Simulation summary

Q: What does HSE06+D3(BJ) give for alpha-diarsenic tritelluride (space group No. 12) (uniaxially strained by +3% along [001], zero transverse strain)?
A: The calculated smallest direct gap is 0.874 eV.
Experimentally, unstrained As2Te3 (C2/m) has a band gap of 1.0 eV (298 K).

Task: estimate the mBJ result for monoclinic Al4BaO7 (space group No. 15) (+1.2% [001] uniaxial strain).
Answer: calculated smallest direct gap 6.075 eV

Task: estimate the B3LYP result for trigonal Ce2HfO6 (space group No. 164) (-1% [0001] uniaxial strain).
Answer: calculated smallest direct gap 3.462 eV

Task: estimate the DFT (r2SCAN) result for monoclinic AgAu2Bi2FrK2 (space group No. 12).
Answer: calculated smallest direct gap 1.013 eV

Task: estimate the hybrid DFT (HSE06) result for orthorhombic BeSiN2 (space group Pna21) (-1.5% biaxial strain in the (010) plane).
Answer: calculated smallest direct gap 6.713 eV, hole mass (harmonic mean over directions) 0.721 m_e, energy relative to the unstrained cell 7.010 meV/atom and mean in-plane stress, positive in tension -8.904 GPa

Q: What does GW (G₀W₀@PBE) give for cubic Ba2O6SnTi (space group No. 225) (uniaxially strained by -4.5% along [110], zero transverse strain)?
A: The calculated smallest direct gap is 4.984 eV.

Task: estimate the hybrid DFT (HSE06) result for rhombohedral CdPb4Se5 (space group No. 166).
Answer: calculated smallest direct gap 0.888 eV

Task: estimate the N12 result for Na2BePbP2 (space group P3m1).
Answer: calculated smallest direct gap 0.675 eV

Task: estimate the evGW0@PBEsol result for Ge2SeTe (space group Pmn21).
Answer: calculated smallest direct gap 0.947 eV

Task: estimate the DFT (r2SCAN) result for CuHgScTe3 (space group Cm).
Answer: calculated smallest direct gap 0.979 eV

Q: What does HSE03 give for Be2Zn2S3Se (space group P3m1)?
A: The calculated smallest direct gap is 3.341 eV.

Q: What does hybrid DFT (HSE06) give for monoclinic ordered Mg0.25Zn0.75Se (space group No. 12) (using the MgCd3Se4 cell parameters)?
A: The calculated smallest direct gap is 1.807 eV.